Task: estimate the rev-vdW-DF2//r2SCAN+rVV10 result for the etch step *OH + *OH → *O + H2O(g) (H2O forming from OH and a neighbouring OH; once the site has reacted with 2 HF) on bare amorphous HfO2 (1.19 nm² cell) (remark: not checked against measurements; a better way to the gas may need less; one patch of a glass that a learned potential made).
Answer: product desorption energy 0.98 eV

Q: What does scalar-relativistic CCSD(T) give for an isolated pair of neutral Ar and Ga atoms (lowest electronic state found, relative to the separate atoms) (remark: not checked against measurements)?
A: The V(r = 1.5 Å) is 13.40 eV, the V(r = 1.6 Å) is 9.305 eV, the V(r = 1.8 Å) is 4.645 eV, the V(r = 2 Å) is 2.409 eV, the V(r = 2.2 Å) is 1.270 eV and the V(r = 2.4 Å) is 0.662 eV.

Task: estimate the r2SCAN with semicore states result for a Ga atom (bonded to 4 O at 1.82 to 2.05 Å) in a-InGaZnO4 (quenched structure 2, no defects) (remark: such values missed their lab check; a learned potential made the glass).
Answer: ⁷¹Ga quadrupole coupling constant (C_Q) 30.3 MHz

Q: What does r2SCAN+rVV10 give for one HF molecule in amorphous SiO2 (at one cell's bottleneck, in a ring of 7 Si and 7 O atoms, centred 2.22 Å from the nearest atom of the undisturbed glass, closest contact H to O 1.51 Å, at the transition state) (remark: a learned potential made the glass; one of the path's saddles is unconfirmed, so the barrier may be too low)?
A: The net AIM charge on the molecule is -0.06 e, the molecular bond distance d_mol is 0.955 Å, the maximum host-atom displacement is 0.29 Å and the host strain energy is 0.26 eV.

Q: What does HSE06-D3(BJ)//r2SCAN+rVV10 give for the etch step *NH + HF(g) → F (on 1 Si) + *NH-H (HF splitting its H-F bond; once the site has reacted with 1 HF) on pristine (0001) facet of β-phase Si3N4 (1.50 nm² supercell) (remark: not checked against measurements; the surface is metastable, as it has a lower form)?
A: The reactant adsorption energy (negative if bound) is -0.53 eV and the energy of the product state with respect to the non-interacting reactants is -2.65 eV.

Task: estimate the HSE06 ΔSCF result for an O atom (bonded to 2 Si at 1.60 to 1.62 Å with an angle of 143°; 3.8 Å from the defect's centre; 0.1 Å into the Si from the interface) at N on Si's site with added H (charge 0; 3.5 Å into the Si from the interface) in a stack of SiO2 film on the Si(001) substrate (remark: atoms' shifts narrowly missed their lab check; one small model of the interface).
Answer: XPS binding-energy shift of O 1s from the same atom's defect-free value -0.04 eV

Q: What does optB88-vdW//r2SCAN+rVV10 give for the reaction O-[C3H9Si]* + MoCp2H2 → O-MoH(C5H5)2* + [C3H9Si]H (MoCp2H2 = bis(cyclopentadienyl)dihydridomolybdenum) at a full inhibitor layer of (dimethylamino)trimethylsilane (bound by SiMe3(NMe2) + H* → SiC3H9* + C2H7N; 2.7 per nm²), less one molecule per cell, on amorphous Al2O3 with 7.2 OH/nm² (1.11 nm² surface unit cell) (remark: not checked against measurements; one patch of a glass that a learned potential made; the slab has a lower form)?
A: The reaction energy to the adsorbed products, relative to the separated reactants is 1.13 eV and the reaction energy between isolated reactants and isolated products is 1.18 eV.

Task: estimate the r2SCAN result for V_As at the As core of the 30° Shockley partial dislocation in gallium arsenide (GaAs) in No. 216 (Burgers vector 1/6⟨112⟩, line along ⟨110⟩, glide plane (111), core structure: glide set, with its core atoms paired along the line, one defect per 16.0 Å of line) (remark: not checked against measurements).
Answer: +1/-1 charge-state transition energy in the bulk crystal, away from the dislocation, referenced to the bulk valence band edge 0.57 eV and -1/-3 charge-state transition energy in the bulk crystal, away from the dislocation, referenced to the bulk valence band edge 0.81 eV